Calculated properties

dissociative electron attachment to gas-phase Bi(OH)3 forming OH⁻ and Bi(OH)2 by B2GP-PLYP-D3(BJ)//ωB97X-D3(BJ) (remark: not checked against measurements) => thermochemical threshold energy at 0 K 1.63 eV